Calculated properties

DD-RSH-CAM gives a Pt-for-Zn substitution in ordered Mg<sub>0.25</sub>Zn<sub>0.75</sub>Se in #215 (atomically ordered alloy) a ZPL for capture of a valence-band hole (initial charge state -1) of 2.01 eV, an E<sub>rel</sub> (h⁺ capture at q = -1) of 0.81 eV, a mean phonon energy E<sub>ph</sub> for capture of a hole by the -1 charge state of 17 meV, a Huang–Rhys factor (lower bound) for hole capture in the -1 charge state of 48.1, a classical activation barrier to radiationless hole capture at a centre of charge -1 of 0.44 eV and a peak emission energy E<sub>em</sub> for hole capture at charge -1 (if radiative) of 1.20 eV.
HSE06 predicts that the Ni interstitial in luzonite-type Ga<sub>0.75</sub>Al<sub>0.25</sub>As (atomically ordered alloy) (remark: a lower state may be missing; this method missed its lab check on levels) has a ZPL energy for electron capture by the +1 charge state of 0.93 eV, a relaxation energy for electron capture in charge state +1 of 0.18 eV, an average phonon energy for electron capture in charge state +1 of 27 meV, a lower bound on the Huang–Rhys factor S for electron capture in charge state +1 of 6.7, a classical barrier for nonradiative electron capture in the +1 charge state of 0.80 eV and an emission peak energy for radiative electron capture in charge state +1 of 0.76 eV.
DD-RSH-CAM gives a Ce-for-B substitution in cubic BP (remark: not checked against measurements) a ZPL for capture of a valence-band hole (initial charge state 0) of 0.99 eV, an E<sub>rel</sub> (h⁺ capture at q = 0) of 0.10 eV, a mean phonon energy E<sub>ph</sub> for capture of a hole by the 0 charge state of 53 meV, a Huang–Rhys factor (lower bound) for hole capture in the 0 charge state of 1.8, a classical activation barrier to radiationless hole capture at a centre of charge 0 of 2.00 eV and a peak emission energy E<sub>em</sub> for hole capture at charge 0 (if radiative) of 0.89 eV.
HSE06 gives a Cu-for-Al substitution in ordered In<sub>0.25</sub>Al<sub>0.75</sub>P in #215 (atomically ordered alloy) (remark: this method missed its lab check on levels) a ZPL energy for electron capture by the -1 charge state of 1.13 eV, a relaxation energy for electron capture in charge state -1 of 0.19 eV, an average phonon energy for electron capture in charge state -1 of 33 meV, a lower bound on the Huang–Rhys factor S for electron capture in charge state -1 of 5.7, a classical barrier for nonradiative electron capture in the -1 charge state of 1.16 eV and an emission peak energy for radiative electron capture in charge state -1 of 0.94 eV.
DD-RSH-CAM predicts that vanadium (V, which isn't a vacancy) on Zn's site in ZnTe in F-43m (remark: this method missed its lab check on levels) has a ZPL energy for electron capture by the +1 charge state of 2.32 eV, a relaxation energy for electron capture in charge state +1 of 0.25 eV, an average phonon energy for electron capture in charge state +1 of 21 meV, a lower bound on the Huang–Rhys factor S for electron capture in charge state +1 of 12.2, a classical barrier for nonradiative electron capture in the +1 charge state of 4.28 eV and an emission peak energy for radiative electron capture in charge state +1 of 2.07 eV.
r2SCAN with HSE06 band edges gives a Co-for-Ti substitution in ordered PbZr<sub>0.5</sub>Ti<sub>0.5</sub>O<sub>3</sub> in #160 (remark: this method missed its lab check on levels) a ZPL energy for electron capture by the 0 charge state of 3.00 eV, a relaxation energy for electron capture in charge state 0 of 0.62 eV, an average phonon energy for electron capture in charge state 0 of 67 meV, a lower bound on the Huang–Rhys factor S for electron capture in charge state 0 of 9.3, a classical barrier for nonradiative electron capture in the 0 charge state of 2.30 eV and a full width at half maximum of the emission band at room temperature for electron capture at charge 0 of 0.51 eV.
DD-RSH-CAM gives the Ru interstitial in MgAl<sub>2</sub>O<sub>4</sub> spinel (remark: a lower state may be missing; this method missed its lab check on levels) a ZPL energy for electron capture by the +3 charge state of 5.44 eV, a relaxation energy for electron capture in charge state +3 of 1.08 eV, an average phonon energy for electron capture in charge state +3 of 90 meV, a classical barrier for nonradiative electron capture in the +3 charge state of 4.42 eV, an emission peak energy for radiative electron capture in charge state +3 of 4.36 eV and a full width at half maximum of the emission band at room temperature for electron capture at charge +3 of 0.75 eV.
HSE06 predicts that Mn on B's site in BN in F-43m (remark: this method missed its lab check on levels) has a ZPL energy for electron capture by the 0 charge state of 2.91 eV, a relaxation energy for electron capture in charge state 0 of 0.61 eV, an average phonon energy for electron capture in charge state 0 of 131 meV, a lower bound on the Huang–Rhys factor S for electron capture in charge state 0 of 4.6, a classical barrier for nonradiative electron capture in the 0 charge state of 2.19 eV and an emission peak energy for radiative electron capture in charge state 0 of 2.30 eV.